Computed values

Within PBE0-D3(BJ)//ωB97X-D3(BJ), the post-reaction complex of the abstraction WOF₄ + GeH₃ → WOF₃ + GeH₃F in the gas phase (multiplicity: doublet) (remark: not checked against measurements; strong spin-orbit coupling is left out) is found to have an enthalpy relative to the separated reactants at 298 K of -66.1 kJ mol⁻¹.

the product complex of the gas-phase ligand exchange Mo((CH3)3CN)2Cl2 + Al(CH3)3 → Mo((CH3)3CN)2(CH3)Cl + Al(CH3)2Cl (spin singlet) was studied in ωB97M-V//ωB97X-D3(BJ) (remark: not checked against measurements), where its enthalpy relative to the separated reactants at 298 K equals -153.0 kJ mol⁻¹.

Within PW6B95-D3(BJ)//ωB97X-D3(BJ), the post-reaction complex of the abstraction Nb(CH₃O)₅ + NH₂ → Nb(CH₃O)₄(HCHO) + NH₃ in the gas phase (multiplicity: doublet) (remark: not checked against measurements) is found to have an enthalpy relative to the separated reactants at 298 K of -122.3 kJ mol⁻¹.

the reactant complex of the gas-phase protolysis Ir(EtCp)(CO)2 + HCOOH → Ir(HCOO)(CO)2 + EtCpH (singlet; EtCpH: 1-ethylcyclopentadiene) was studied in ωB97M-V//ωB97X-D3(BJ) (remark: not checked against measurements), where its enthalpy relative to the separated reactants at 298 K equals -36.0 kJ mol⁻¹.

Within r2SCAN-D4//ωB97X-D3(BJ), the exit-channel complex of the gas-phase SiBr₄ + AlI₃ → SiBr₃I + AlBrI₂ ligand exchange (spin singlet) (remark: not checked against measurements) is found to have an enthalpy relative to the separated reactants at 298 K of -23.8 kJ mol⁻¹.

Within PW6B95-D3(BJ)//ωB97X-D3(BJ), the pre-reaction adduct for gas-phase formation of SiCl(OCH₃)₂(CH₂CH₂CH₃) and Si(OCH₃)(OSiH₃)₃ from Si(OCH₃)₃(CH₂CH₂CH₃) and SiCl(OSiH₃)₃ (singlet; second reactant: a molecular model of a chloride; surface modeled: silica) (remark: not checked against measurements) is found to have an enthalpy relative to the separated reactants at 298 K of -39.8 kJ mol⁻¹.

the product complex of the gas-phase silylation Ru(CH2CHCH2)2(cod) + Si2H6 → Ru(CH2CHCH2)(SiH3)(cod) + SiH3CH2CHCH2 (singlet; cod: 1,5-cyclooctadiene) was studied in PW6B95-D3(BJ)//ωB97X-D3(BJ) (remark: not checked against measurements), where its enthalpy relative to the separated reactants at 298 K equals -34.0 kJ mol⁻¹.

the prereaction complex for gas-phase formation of Ta(CH₃CH₂O)(CH₃)₂Cl₂ and CH₄ from Ta(CH₃)₃Cl₂ and CH₃CH₂OH by protonolysis (spin singlet) was studied in PW6B95-D3(BJ)//ωB97X-D3(BJ) (remark: not checked against measurements), where its enthalpy relative to the separated reactants at 298 K equals -31.3 kJ mol⁻¹.

the product adduct Y(N(CH₃)₂)Cl₂···Al(N(CH₃)₂)2Cl of the gas-phase ligand exchange between YCl₃ and Al(N(CH₃)₂)3 (spin singlet) was studied in PW6B95-D3(BJ)//ωB97X-D3(BJ) (remark: not checked against measurements), where its enthalpy relative to the separated reactants at 298 K equals -229.4 kJ mol⁻¹.

the prereaction complex for gas-phase formation of W(CH₃)₄(NH₂)₂ and CH₄ from W(CH₃)₅(NH₂) and NH₃ by protonolysis (spin singlet) was studied in PW6B95-D3(BJ)//ωB97X-D3(BJ) (remark: not checked against measurements), where its enthalpy relative to the separated reactants at 298 K equals -34.6 kJ mol⁻¹.

an intermediate species in the vapor-phase ligand exchange of WBr₅ with Al(CH₃)₂Cl producing WBr₄Cl and Al(CH₃)₂Br (doublet, both the original and the newly formed bonds present) was studied in ωB97M-V//ωB97X-D3(BJ) (remark: not checked against measurements; strong spin-orbit coupling is left out), where its enthalpy relative to the separated reactants at 298 K equals -95.0 kJ mol⁻¹.

Within PW6B95-D3(BJ)//ωB97X-D3(BJ), the reactant complex of the gas-phase abstraction Pt(CH3)3Cp + O → Pt(CH2)(CH3)2Cp + OH (triplet state) (remark: not checked against measurements) is found to have an enthalpy relative to the separated reactants at 298 K of -23.3 kJ mol⁻¹.